Simulation summary

amorphous HfO2 surface bearing 6.7 OH groups per nm², H2O adsorbed on a full inhibitor layer of hexanethiol (bound by HexSH + OH* → C6H13S* + H2O; 4.2 per nm²), slab cell with a surface area of 1.19 nm²
functional: r2SCAN+rVV10
remark: one patch of a glass that a learned potential made
shortest distance from the molecule's O to the surface's Hf: 2.42 Å
shortest distance from the molecule's H to the surface's O: 2.18 Å
total Bader charge of the adsorbed molecule: 0.01 e